Calculated properties

* CoRhAs2 [No. 11]: HSE06 hybrid DFT calculated band gap 0.0 eV
* C16H48Ge4Ga2P2 [No. 2]: PBEsol+D3(BJ) calculated band gap 4.0 eV
* Al4TeSeS2 [No. 1]: HSE06+D3 calculated band gap 2.1 eV
* LuAlH6 [No. 166], at a pressure of 2 GPa: optPBE-vdW calculated band gap 2.2 eV
* La2YO2 [I4/mmm], +1.2% uniaxial strain along [100]: r2SCAN meta-GGA calculated band gap 0.0 eV
* AlGaS2Se [Cmc21]: B1WC calculated band gap 3.2 eV
* CoNi [No. 51], at a pressure of 5 GPa: HSE06 hybrid DFT calculated band gap 0.0 eV
* SbPbF7 [No. 2], at a pressure of 2 GPa: HSE06 hybrid DFT calculated band gap 5.4 eV
* Ta2Sn3Te10 [No. 164], +3% (0001) biaxial strain, out-of-plane dimension fixed: HSE06+D3(BJ) calculated band gap 0.0 eV
* WPt2Se3Te3 [No. 8], at a pressure of 4 GPa: DFT-LDA calculated band gap 0.0 eV
* CaRuCuSi2 [No. 5]: HSE06 hybrid DFT calculated band gap 0.0 eV
* CrAu5 [No. 6]: r2SCAN meta-GGA calculated band gap 0.0 eV
* InGaSSe, sheet, -0.75% biaxial strain in its plane: DFT (PBEsol) calculated band gap 1.9 eV
* Ge4SPoTe2 [No. 42], ε_biax = +0.8% in the (001) plane: SCAN (remark: doubtful: the result may owe much to the strain of another method's geometry) calculated band gap 0.2 eV
* Al4BPAs4 [No. 44]: evGW0@r²SCAN calculated band gap 1.6 eV
* IrInF6 [No. 166]: HISS calculated band gap 5.2 eV